Simulation summary

C_O with added H near the a-HfO2/a-InGaZnO4 interface, 0.9 angstroms inside the InGaZnO4 (amorphous) from interface 1
functional: HSE06
remark: one site in one model; includes a wider rearrangement of the stack; its depth differs with its charge; the passivant doesn't stay bonded at the defect; not checked against measurements
Eb (positive if bound) vs. interstitial H 5.8 Å into amorphous InGaZnO4, EF at the valence band maximum of amorphous InGaZnO4: -0.55 eV
binding energy of H relative to interstitial H at 5.8 Å into the amorphous InGaZnO4, positive for bound, EF at the a-InGaZnO4 midgap: -0.55 eV